DFT results

alpha-Si$_{3}$N$_{4}$, [1-100], [0001] shear strain component = +3% | GFN1-xTB (tight binding) | electron effective mass m*: 0.86 m₀ [lab value: Si3N4 (amorphous): electron mass = 0.5 m_e (film, approximate value)]
orthorhombic ZnSiPAs (space group I2$_{1}$2$_{1}$2$_{1}$) | DFT-PBE | electron effective mass m*: 0.36 m₀